Calculations on Co5WSi4 (P4/mmm) with PET-OMat-S (machine-learned potential) yield a formation energy from the elements of -0.36 eV per atom. Calculations on tetragonal Ga₂Co₄WMg (P4/mmm, No. 123) with vdW-DF-cx (remark: doubtful: it includes the strain energy of another functional's geometry) yield a formation energy from the elements of -0.18 eV per atom. Calculations on cubic CdNi₂Sc (Fm3̄m, No. 225) with r²SCAN yield a formation energy from the elements of -0.28 eV per atom. With MACE-MPA-0 (machine-learned potential), we obtain for In5Te6 (C2/m) a formation energy from the elements of -0.32 eV per atom.